Simulation summary

We ran PBE0-D3(BJ)/SMD//B3LYP-D4 on NH₃-promoted Si–N hydrolysis of the silicon nitride model cluster Si(NHSiH₃)F₂-NHSiH₃ in water (explicit solvation by 3 further H2O, 1 mol dm⁻³ etchant, by an associative mechanism) (remark: this method missed its lab check; in ωB97M-V/SMD it lies below a neighboring minimum, so is no barrier from that side) and found that its ΔG(TS3, H transfer) vs. separated reactants at 25 °C is 5.9 kJ/mol and its Gibbs free energy of the fourth transition state (Si-N bond cleavage) relative to the separated reactants at 25 °C is 13.9 kJ/mol.
We ran ωB97M-V/C-PCM//B3LYP-D4 on the aqueous In(OH)₂(H₂O)-SbH₂ + HCl reaction (In–Sb cleavage, InSb cluster model) (1 M pre-complexed etchant, +3 explicit H2O, new metal-ligand bond forms first) (remark: this method missed its lab check; the vibrations don't confirm a saddle; includes the metal's uptake of water; the metal may hold too few waters) and found that its TS3 free energy vs. free reactants (In-Sb bond rupture, 25 °C) is -16.4 kJ/mol.
We ran LC-ωPBE-D3(BJ)/SMD//B3LYP-D4 on the aqueous cleavage of the Si-O bond of SiF-O at a corner of the prism Si6O9, on the edge between its two triangles, whose other corners bear H (a cluster model of SiO2) by acid hydrolysis with H3O⁺ (3 further explicit waters, etchant at 1 mol/L, associative path) (remark: this method missed its lab check; in ωB97M-V/SMD it lies below a neighboring minimum, so is no barrier from that side; probably too high, as the hydronium must stay beside the bond) and found that its ΔG(TS3, H transfer) vs. separated reactants at 25 °C is 89.4 kJ/mol.
When the aqueous cleavage of the Si-H bond of SiH(OH)2-H by F⁻ (3 further explicit waters, etchant at 1 mol/L, associative path) is calculated with r2SCAN-D4/SMD//B3LYP-D4 (remark: this method missed its lab check; in ωB97M-V/SMD it lies below a neighboring minimum, so is no barrier from that side), the ΔG(TS3, H transfer) vs. separated reactants at 25 °C is 25.3 kJ/mol.
When the aqueous cleavage of the Si-O bond of SiF3-OSi(OH)3 (a cluster model of SiO2) by water (helped by acetic acid) (3 further explicit waters, etchant at 1 mol/L, associative path) is calculated with PBE0-D3(BJ)/SMD//B3LYP-D4 (remark: this method missed its lab check; in ωB97M-V/SMD it lies below a neighboring minimum, so is no barrier from that side), the G(TS3, 2 H transfers) − ΣG(isolated reactants) at 25 °C is 18.9 kJ/mol.
We ran PBE0-D3(BJ)/SMD//B3LYP-D4 on the aqueous Ge(OH)-OGeOH + HF + H₃O⁺ reaction (Ge–O cleavage, GeO cluster model) (1 M pre-complexed etchant, +3 explicit H2O, associative route) (remark: this method missed its lab check; in ωB97M-V/SMD it lies below a neighboring minimum, so is no barrier from that side) and found that its ΔG(TS3, H transfer) vs. separated reactants at 25 °C is -38.9 kJ/mol.
When Ge–N bond scission in GeF₃-NH₂ (oxidized Ge nitride surface cluster) by aqueous H₂O₂ with retention of the O–O bond (explicit solvation by 3 further H2O, 1 mol dm⁻³ etchant, by an associative mechanism) is calculated with PBE0-D3(BJ)/SMD//B3LYP-D4 (remark: this method missed its lab check; in ωB97M-V/SMD it lies below a neighboring minimum, so is no barrier from that side), the ΔG(TS3, H transfer) vs. separated reactants at 25 °C is -6.3 kJ/mol.
We ran r2SCAN-D4/SMD//B3LYP-D4 on the aqueous cleavage of the Si-H bond of Si-H at a corner of a ten-atom cage cut from silicon and capped with H, as on a (111) face (a cluster model of silicon) by water (helped by NH3) (explicit solvation by 3 further H2O, 1 mol dm⁻³ etchant, by an associative mechanism) (remark: this method missed its lab check; in ωB97M-V/SMD it lies below a neighboring minimum, so is no barrier from that side) and found that its ΔG(TS3, H transfer) vs. separated reactants at 25 °C is 75.3 kJ/mol.
We ran r2SCAN-D4/SMD//B3LYP-D4 on the aqueous cleavage of the Si-N bond of Si(OSi(OH)3)(OH)2-NHSiH3 (a cluster model of nitride with silica on it) by water (helped by NH3) (explicit solvation by 3 further H2O, 1 mol dm⁻³ etchant, by an associative mechanism) (remark: this method missed its lab check; in ωB97M-V/SMD it lies below a neighboring minimum, so is no barrier from that side) and found that its TS3 free energy vs. free reactants (Si-N bond rupture, 25 °C) is 10.3 kJ/mol.